Computed values

Compound  System  Method  Remark  Result
amorphous Si3N4 with 4.3 NH2 and 4.3 NH per nm²  MoCl5 adsorbed on a full inhibitor layer of pinacolborane (bound by HBpin + H* → BC6H12O2* + H2; 1.7 per nm²), less one molecule per cell,, 1.16 nm² cell, gas at 10 Pa  transition-state theory on optB88-vdW//r2SCAN+rVV10  not checked against measurements; one patch of a glass that a learned potential made; the slab has a lower form; with estimated vibrations  log10 of the equilibrium fractional coverage by the intact molecule at 400 °C, ignoring reactions -3.0
clean Mo(110) surface  HfCl4 adsorbed on a full inhibitor layer of butanal (bound by butanal → C4H7O* + ½ H2; 5.9 per nm²), less one molecule per cell,, cell footprint 1.54 nm², gas pressure set to 10 Pa  transition-state theory on rev-vdW-DF2//r2SCAN+rVV10  not checked against measurements; the adsorbed precursor has a lower state, perhaps behind a barrier; with estimated vibrations  log10 of the equilibrium fractional coverage by the intact molecule at 250 °C, ignoring reactions -10.0
clean Ru(0001) surface  tetrakis(dimethylamido)hafnium adsorbed on a full inhibitor layer of ethanol (bound by EtOH → C2H5O* + ½ H2; 5.7 per nm²), less one molecule per cell,, cell footprint 1.57 nm², gas pressure set to 10 Pa  transition-state theory on r2SCAN+rVV10  not checked against measurements; the inhibitors move aside, over an unknown barrier; with estimated vibrations  log10 of the equilibrium fractional coverage by the intact molecule at 250 °C, ignoring reactions -10.6
a-Al$_2$O$_3$ slab with 7.2 surface OH per nm²  diethylzinc adsorbed, cell footprint 1.11 nm², gas pressure set to 10 Pa  transition-state theory on rev-vdW-DF2//r2SCAN+rVV10  not checked against measurements; one patch of a glass that a learned potential made; the slab has a lower form  log10 of the equilibrium fractional coverage by the intact molecule at 250 °C, ignoring reactions -5.7
a-Ta$_2$O$_5$ slab with 4.7 surface OH per nm²  MoO2Cl2 adsorbed on a full inhibitor layer of trimethoxy(propyl)silane (bound by Si(nPr)(OMe)3 + H* → SiC5H13O2* + CH4O; 1.6 per nm²), cell footprint 1.27 nm², gas pressure set to 10 Pa  transition-state theory on optB88-vdW//r2SCAN+rVV10  not checked against measurements; one patch of a glass that a learned potential made; the slab has a lower form; with estimated vibrations  log10 of the equilibrium fractional coverage by the intact molecule at 400 °C, ignoring reactions -6.7
clean Cu(111) surface  tricarbonyl(trimethylenemethane)ruthenium adsorbed on a full inhibitor layer of butylphosphonic acid (bound by BuPO3H2 → PC4H10O3* + ½ H2; 5.4 per nm²), less one molecule per cell,, cell footprint 1.48 nm², gas pressure set to 10 Pa  transition-state theory on rev-vdW-DF2//r2SCAN+rVV10  not checked against measurements; the reference layer relaxed to a lower form; with estimated vibrations  log10 of the equilibrium fractional coverage by the intact molecule at 250 °C, ignoring reactions -11.2
a-SiO$_2$ slab with 4.1 surface OH per nm²  pentakis(dimethylamido)tantalum adsorbed on a full inhibitor layer of (dimethylamino)trimethylsilane (bound by SiMe3(NMe2) + H* → SiC3H9* + C2H7N; 2.8 per nm²), less one molecule per cell,, cell footprint 1.45 nm², gas pressure set to 10 Pa  transition-state theory on ωB97M-V//r2SCAN+rVV10  not checked against measurements; one patch of a glass that a learned potential made; the slab has a lower form; with estimated vibrations  log10 of the equilibrium fractional coverage by the intact molecule at 250 °C, ignoring reactions -8.8
clean W(110) surface  (cyclopentadienyl)tris(dimethylamido)hafnium adsorbed on a full inhibitor layer of 1-hexyne (bound by BuCCH → C6H9* + ½ H2; 5.4 per nm²), cell footprint 1.48 nm², gas pressure set to 10 Pa  transition-state theory on r2SCAN+rVV10  not checked against measurements; with estimated vibrations  log10 of the equilibrium fractional coverage by the intact molecule at 250 °C, ignoring reactions -9.9
Cu2O(100) with 5.6 bridging OH per nm² (a model of copper's native oxide)  bis(ethylcyclopentadienyl)ruthenium adsorbed on a full inhibitor layer of (dimethylamino)trimethylsilane (bound by SiMe3(NMe2) + H* → SiC3H9* + C2H7N; 2.8 per nm²), 1.43 nm² cell, gas at 10 Pa  transition-state theory on optB88-vdW//r2SCAN+rVV10  not checked against measurements; with estimated vibrations  log10 of the equilibrium fractional coverage by the intact molecule at 250 °C, ignoring reactions -6.4
clean TiN(100) surface  pentakis(dimethylamido)tantalum adsorbed, cell footprint 1.16 nm², gas pressure set to 10 Pa  transition-state theory on r2SCAN+rVV10  not checked against measurements; crowded by its periodic images  log10 of the equilibrium fractional coverage by the intact molecule at 250 °C, ignoring reactions -1.7
amorphous HfO2 with 6.7 OH per nm²  tricarbonyl(trimethylenemethane)ruthenium adsorbed on a full inhibitor layer of butanethiol (bound by BuSH + OH* → C4H9S* + H2O; 3.3 per nm²), 1.19 nm² cell, gas at 10 Pa  transition-state theory on ωB97M-V//r2SCAN+rVV10  not checked against measurements; one patch of a glass that a learned potential made; with estimated vibrations  log10 of the equilibrium fractional coverage by the intact molecule at 250 °C, ignoring reactions -6.9
Si(100)-(2×1) with H-Si-Si-H surface dimers (one H per dimer atom)  bis(ethylcyclopentadienyl)ruthenium adsorbed on a full inhibitor layer of butylphosphonic acid (bound by BuPO3H2 + H* → PC4H10O3* + H2; 5.1 per nm²), cell footprint 1.18 nm², gas pressure set to 10 Pa  transition-state theory on HSE06-D3(BJ)//r2SCAN+rVV10  not checked against measurements; with estimated vibrations  log10 of the equilibrium fractional coverage by the intact molecule at 250 °C, ignoring reactions -9.4
hydroxylated monoclinic ZrO$_2$(-111) with 4.5 bridging OH nm⁻²  MoCl5 adsorbed on a full inhibitor layer of acetylacetone (enol) (bound by Hacac + OH* → C5H7O2* + H2O; 3.0 per nm²), less one molecule per cell,, cell footprint 1.33 nm², gas pressure set to 10 Pa  transition-state theory on optB88-vdW//r2SCAN+rVV10  not checked against measurements; the reference layer relaxed to a lower form; with estimated vibrations  log10 of the equilibrium fractional coverage by the intact molecule at 400 °C, ignoring reactions -6.6
amorphous TiO2 with 4.1 OH per nm², carrying the product of Mo(CO)6 → Mo(CO)5* + CO  H2 adsorbed, 1.46 nm² cell, gas at 10 Pa  transition-state theory on r2SCAN+rVV10  not checked against measurements; one patch of a glass that a learned potential made  log10 of the equilibrium fractional coverage by the intact molecule at 250 °C, ignoring reactions -7.4
clean (001) surface of C54-type TiSi$_2$  tetrakis(ethylmethylamido)hafnium adsorbed, cell footprint 1.57 nm², gas pressure set to 10 Pa  transition-state theory on optB88-vdW//r2SCAN+rVV10  not checked against measurements; includes a rearrangement of the surface; the slab has a lower form  log10 of the equilibrium fractional coverage by the intact molecule at 250 °C, ignoring reactions 0.0
hydroxylated h-La$_2$O$_3$(0001) with 10.0 OH nm⁻²  HfCl4 adsorbed, cell footprint 1.20 nm², gas pressure set to 10 Pa  transition-state theory on rev-vdW-DF2//r2SCAN+rVV10  not checked against measurements; includes a rearrangement of the surface; the slab has a lower form; the surface has many forms, and lower ones may exist  log10 of the equilibrium fractional coverage by the intact molecule at 250 °C, ignoring reactions 0.0
clean Co(0001) surface  tetrakis(dimethylamido)hafnium adsorbed on a full inhibitor layer of acetic acid (bound by AcOH → C2H3O2* + ½ H2; 6.8 per nm²), cell footprint 1.47 nm², gas pressure set to 10 Pa  transition-state theory on rev-vdW-DF2//r2SCAN+rVV10  not checked against measurements; with estimated vibrations  log10 of the equilibrium fractional coverage by the intact molecule at 250 °C, ignoring reactions -10.7
AlN(0001), with NH2 on three in four of the top Al atoms and NH3 on the rest  bis(cyclopentadienyl)dimethylhafnium adsorbed, 1.00 nm² cell, gas at 10 Pa  transition-state theory on ωB97M-V//r2SCAN+rVV10  not checked against measurements; the polar slab has an unscreened field  log10 of the equilibrium fractional coverage by the intact molecule at 250 °C, ignoring reactions -6.5